{"compound": "HfNI", "system": "sheet, -2% biaxial strain in its plane", "method": "DFT (PBEsol)", "energy relative to the unstrained cell [meV/atom]": 13.77, "mean in-plane stress, positive in tension [N/m]": -5.727}
{"compound": "trigonal ordered WSe1.5Te0.5", "space_group": "P3m1", "system": "(0001)-plane biaxial strain: +2%, cell clamped out of plane", "method": "PET-OMat-S+D3(BJ) (machine-learned potential)", "energy relative to the unstrained cell [meV/atom]": 10.86, "mean in-plane stress, positive in tension [GPa]": 3.966}
{"compound": "cubic MnNi2O4", "space_group": "Fd-3m", "method": "DFT (PBEsol)", "remark": "not the ground state", "net moment [μB/atom]": 0.1}
{"compound": "hexagonal molybdenum mononitride (MoN)", "space_group": "P6_3/mmc", "system": "-1% equibiaxial strain in (0001)", "method": "DFT (PBEsol)", "density of states at the Fermi level [states/eV per atom]": 0.360, "energy relative to the unstrained cell [meV/atom]": 5.133, "mean in-plane stress, positive in tension [GPa]": -7.988}